First-principles data

Q: What does r²SCAN give for Ti at the Σ3 (112)[1$\bar{1}$0] coherent twin boundary in bcc W (substituting for W, 8.13 solute atoms per nm²) (remark: the solute's site lies off the boundary plane; the solute changed the boundary's structure)?
A: The shortest Ti–W interatomic distance is 2.71 angstrom, the min. Ti-Ti interatomic distance, d$_{min}$ is 2.74 angstrom, the Bader partial charge on the Ti solute is 1.19 e and the normal expansion relative to the clean grain boundary is -0.04 angstrom.